Calculated properties

Ce₂Rh₆H (space group Fm3̄m) / r2SCAN meta-GGA / closest Rh–H contact distance: 2.04 angstrom / closest Ce–Rh contact distance: 2.87 angstrom
LiAgZrF₆ (space group P3̄1c) / r2SCAN meta-GGA / closest Zr–F contact distance: 2.02 angstrom / closest Li–F contact distance: 2.03 angstrom / closest Ag–F contact distance: 2.47 angstrom
VPO₄·2H₂O (space group P2₁/c) / r2SCAN+U / closest H–O contact distance: 0.98 angstrom / closest P–O contact distance: 1.54 angstrom / closest V–O contact distance: 1.97 angstrom
La₃RhGa₃ (space group C2/m) / r2SCAN meta-GGA / closest Rh–Ga contact distance: 2.55 angstrom / minimum Ga–Ga interatomic distance: 2.61 angstrom / closest La–Rh contact distance: 3.07 angstrom / closest La–Ga contact distance: 3.16 angstrom
La2Ag4InGa3 (space group P-4m2) / r2SCAN meta-GGA / closest Ag–Ga contact distance: 2.54 angstrom / closest Ag–In contact distance: 2.73 angstrom / closest La–Ga contact distance: 3.38 angstrom
MgNi₄P₂ (space group R3̄m) / r2SCAN meta-GGA / closest Ni–P contact distance: 2.18 angstrom / closest Mg–Ni contact distance: 2.80 angstrom
Sc2Rh5P2 (space group P4/mmm) / r2SCAN meta-GGA / closest Rh–P contact distance: 2.26 angstrom / closest Sc–Rh contact distance: 2.82 angstrom
Ag₅BiO₄ (space group P2₁/c) / r2SCAN meta-GGA / closest Ag–O contact distance: 2.07 angstrom / closest Bi–O contact distance: 2.16 angstrom
Na2PdH6 (space group Fm-3m) / r2SCAN meta-GGA / closest Pd–H contact distance: 1.62 angstrom / closest Na–H contact distance: 2.58 angstrom
HfRuPtZn (space group F4̄3m) / r2SCAN meta-GGA / closest Hf–Pt contact distance: 2.72 angstrom / closest Hf–Ru contact distance: 2.72 angstrom / closest Ru–Zn contact distance: 2.72 angstrom
Y₆AgIn (space group I4/mmm) / r2SCAN meta-GGA / closest Y–Ag contact distance: 3.22 angstrom / closest Y–In contact distance: 3.22 angstrom / minimum Y–Y interatomic distance: 3.52 angstrom
Sc₄MgRh₂Cu (space group R3̄m) / r2SCAN meta-GGA / closest Sc–Cu contact distance: 2.73 angstrom / closest Sc–Rh contact distance: 2.79 angstrom / closest Sc–Mg contact distance: 2.90 angstrom
Li₂CaPaSe₄ (space group I4̄m2) / r2SCAN meta-GGA / closest Pa–Se contact distance: 2.81 angstrom / closest Ca–Se contact distance: 2.89 angstrom / closest Li–Se contact distance: 2.89 angstrom
ZnSeO₃ (space group C2/m) / r2SCAN+rVV10 / closest Se–O contact distance: 1.72 angstrom / closest Zn–O contact distance: 2.07 angstrom
Cs2CaZn3F12 (space group R-3m) / r2SCAN meta-GGA / closest Zn–F contact distance: 1.91 angstrom / closest Ca–F contact distance: 2.26 angstrom / closest Cs–F contact distance: 3.10 angstrom
CaAuGa5 (space group P4/mmm) / r2SCAN meta-GGA / closest Au–Ga contact distance: 2.65 angstrom / minimum Ga–Ga interatomic distance: 2.89 angstrom / closest Ca–Ga contact distance: 2.98 angstrom
C₁₃H₁₀BrNO (space group P1̄) / r2SCAN+rVV10 / closest H–N contact distance: 1.02 angstrom / closest C–H contact distance: 1.08 angstrom / closest C–O contact distance: 1.23 angstrom / minimum C–C interatomic distance: 1.39 angstrom / closest C–Br contact distance: 1.90 angstrom
Pd₃Ag₂Au₄ (space group C2/m) / r2SCAN meta-GGA / minimum Pd–Pd interatomic distance: 2.81 angstrom / minimum Au–Au interatomic distance: 2.83 angstrom / closest Pd–Ag contact distance: 2.83 angstrom / closest Pd–Au contact distance: 2.83 angstrom
Rb₃LiNp₃S₈ (space group R3̄m) / r2SCAN+rVV10 / closest Np–S contact distance: 2.68 angstrom / closest Li–S contact distance: 2.79 angstrom / closest Rb–S contact distance: 3.27 angstrom
Ba₃RhAg₂ (space group Pnma) / r2SCAN meta-GGA / closest Rh–Ag contact distance: 2.80 angstrom / closest Ba–Rh contact distance: 3.12 angstrom
Sr₈PdAg₂ (space group C2/m) / r2SCAN meta-GGA / closest Sr–Pd contact distance: 2.99 angstrom / closest Sr–Ag contact distance: 3.22 angstrom
Fe₂PtCl₈ (space group C2/m) / r2SCAN+U+rVV10 / closest Fe–Cl contact distance: 2.14 angstrom / closest Pt–Cl contact distance: 2.31 angstrom
LiAg₃Mn₂O₆ (space group C2/m) / r2SCAN+U / closest Mn–O contact distance: 1.91 angstrom / closest Li–O contact distance: 2.06 angstrom / closest Ag–O contact distance: 2.08 angstrom
Sr₂CuHfSe₅ (space group Cmc2₁) / r2SCAN+rVV10 / closest Cu–Se contact distance: 2.36 angstrom / closest Hf–Se contact distance: 2.65 angstrom / closest Sr–Se contact distance: 3.03 angstrom